Calculated properties

ωB97M-V/C-PCM//B3LYP-D4 run on NH2O⁻-induced Si–Si cleavage of Si(SiH3)2F-SiH3 in water (cluster model for Si), associative pathway, 3 additional explicit waters, etchant concentration 1 mol/L (remark: this method missed its lab check) finished: Gibbs free energy change from the separated reactants to the product complex at 25 °C = -134.1 kJ mol⁻¹
ωB97M-V/SMD//B3LYP-D4 run on the aqueous cleavage of the Si-Si bond of SiH2F-SiH3 (a cluster model of silicon) by HF2⁻ with NH4⁺, 3 further explicit waters, etchant at 1 mol/L, its parts already together, associative path (remark: this method missed its lab check) finished: Gibbs free energy change from the separated reactants to the product complex at 25 °C = -124.8 kJ mol⁻¹
PBE0-D3(BJ)/SMD//B3LYP-D4 run on Si-Ge bond breaking by H2O in the water-solvated Si(GeH3)(OH)2-GeH3 cluster model of SiGe, microsolvated by 2 additional waters, in pure water, associative channel (remark: this method missed its lab check) finished: Gibbs free energy change from the separated reactants to the product complex at 25 °C = -66.9 kJ mol⁻¹
PBE0-D3(BJ)/SMD//B3LYP-D4 run on wet-chemical Si-Ge bond oxidation in SiGe (SiH(OH)2-GeH3 cluster) by aqueous H2O2 containing HCl, +3 explicit H2O, [preassociated etchant] = 1 M, stepwise oxidation (remark: this method missed its lab check) finished: Gibbs free energy change from the separated reactants to the product complex at 25 °C = -457.6 kJ mol⁻¹
ωB97M-V/C-PCM//B3LYP-D4 run on wet-etch step in which aqueous H2PO4⁻ breaks the Mo-O bond of the MoO3 cluster model MoO2(OH)-OMoO2OH, plus 3 explicit H2O, etchant conc. 1 M, route beginning with attachment of the incoming group to the metal (remark: this method missed its lab check; includes the metal's uptake of water; the metal may hold too few waters; forms with a further bridge, which can be much lower, were left out) finished: Gibbs free energy change from the separated reactants to the product complex at 25 °C = -64.5 kJ mol⁻¹
ωB97M-V/SMD//B3LYP-D4 run on aqueous HF etching of the Si–Si bond in SiH2(NH2)-SiH3, a cluster model of Si-rich nitride, associative pathway, 3 additional explicit waters, etchant concentration 1 mol/L (remark: this method missed its lab check) finished: Gibbs free energy change from the separated reactants to the product complex at 25 °C = -147.9 kJ mol⁻¹
LC-ωPBE-D3(BJ)/SMD//B3LYP-D4 run on the aqueous cleavage of the In-O bond of In(OH)2(H2O)-OGa(OH)2(H2O) (a cluster model of an oxide of In, Ga, Zn or Sn, such as IGZO or ITO) by HF, 3 further explicit waters, etchant at 1 mol/L, a path on which the metal first binds the new group (remark: this method missed its lab check; includes the metal's uptake of water; the metal may hold too few waters; forms with a further bridge, which can be much lower, were left out) finished: Gibbs free energy change from the separated reactants to the product complex at 25 °C = -59.7 kJ mol⁻¹
ωB97M-V/SMD//B3LYP-D4 run on aqueous cleavage of the Si-Ge bond of Si(OH)2-Ge on an edge of a ten-atom cage cut from silicon and capped with H, as on a (100) face, with Si elsewhere (a cluster model of SiGe) by water, microsolvated by 3 additional waters, in pure water, associative channel (remark: this method missed its lab check) finished: Gibbs free energy change from the separated reactants to the product complex at 25 °C = -58.1 kJ mol⁻¹
r2SCAN-D4/SMD//B3LYP-D4 run on breaking of the Si-O bond in a cluster model of SiO2, Si(OH)2F-OSi(OH)3, on reaction with HF in the aqueous phase, associative pathway, 2 additional explicit waters, etchant concentration 1 mol/L (remark: this method missed its lab check) finished: Gibbs free energy change from the separated reactants to the product complex at 25 °C = 5.0 kJ mol⁻¹
LC-ωPBE-D3(BJ)/SMD//B3LYP-D4 run on aqueous cleavage of the Sn-O bond of Sn(OH)3-OZn(OH)(H2O)2 (a cluster model of an oxide of In, Ga, Zn or Sn, such as IGZO or ITO) by HF with H3O⁺, 3 additional explicit water molecules, 1 M preassociated etchant, incoming ligand binds to the metal first (remark: this method missed its lab check; includes the metal's uptake of water; the metal may hold too few waters; forms with a further bridge, which can be much lower, were left out) finished: Gibbs free energy change from the separated reactants to the product complex at 25 °C = -169.1 kJ mol⁻¹
PBE0-D3(BJ)/SMD//B3LYP-D4 run on wet-chemical oxidation of the Ge-Ge bond in the germanium model cluster GeH(OH)2-GeH3 by aqueous H2O2 containing HF, +3 explicit H2O, [preassociated etchant] = 1 M, stepwise oxidation (remark: this method missed its lab check) finished: Gibbs free energy change from the separated reactants to the product complex at 25 °C = -354.7 kJ mol⁻¹
DLPNO-CCSD(T)/CBS//B3LYP-D4 plus ωB97M-V/SMD solvation run on O-O-bond-conserving cleavage of the Si-N bond of Si(OH)F2-NHSiH3 by anionic HO2⁻ in water (cluster model of silicon nitride), associative pathway, 3 additional explicit waters, etchant concentration 1 mol/L (remark: this method missed its lab check) finished: Gibbs free energy change from the separated reactants to the product complex at 25 °C = -54.7 kJ mol⁻¹
LC-ωPBE-D3(BJ)/SMD//B3LYP-D4 run on H3PO4-assisted hydrolysis of the Si–O bond in the SiO2 cluster model SiF3-OSi(OH)F2 in aqueous solution, associative pathway, 3 additional explicit waters, etchant concentration 1 mol/L (remark: this method missed its lab check) finished: Gibbs free energy change from the separated reactants to the product complex at 25 °C = 14.8 kJ mol⁻¹
ωB97M-V/C-PCM//B3LYP-D4 run on reaction of H3O⁺(aq) with the SiO2 model cluster SiF3-OSiH3 that hydrolyzes the Si–O bond, associative pathway, 4 additional explicit waters, etchant concentration 1 mol/L (remark: this method missed its lab check; probably too high, as the hydronium must stay beside the bond) finished: Gibbs free energy change from the separated reactants to the product complex at 25 °C = 55.2 kJ mol⁻¹
ωB97M-V/C-PCM//B3LYP-D4 run on aqueous SiF3-OSi(OH)3 + H3PO4 + H3O⁺ reaction (Si–O cleavage, SiO2 cluster model), associative mechanism, 3 additional explicit waters, preformed etchant complex at 1 mol/L (remark: this method missed its lab check) finished: Gibbs free energy change from the separated reactants to the product complex at 25 °C = 42.6 kJ mol⁻¹
DLPNO-CCSD(T)/CBS//B3LYP-D4 plus ωB97M-V/SMD solvation run on OH⁻-induced Si–Si cleavage of SiH2(SiH3)-SiH3 in water (cluster model for Si), associative pathway, 2 additional explicit waters, etchant concentration 1 mol/L (remark: this method missed its lab check) finished: Gibbs free energy change from the separated reactants to the product complex at 25 °C = -73.7 kJ mol⁻¹